1. monoclinic HfS₄Zr [Cm]: PET-OMAD-S+D3(BJ) (machine-learned potential) E_mix (ref. ZrS₂ and HfS₂, both P63mc) 0.569 meV per atom
2. monoclinic Hf₃S₈Zr [Cm]: PET-OMAD-S+D3(BJ) (machine-learned potential) E_mix (ref. ZrS₂ and HfS₂, both P63mc) 0.386 meV per atom